Simulation summary

Heusler Ru₂CrGe | r²SCAN | shear modulus 148 GPa | Young's modulus 372 GPa
diuranium pentoxide (U₂O₅) in #63 | r2SCAN+U | shear modulus 56.5 GPa | Young's modulus 153 GPa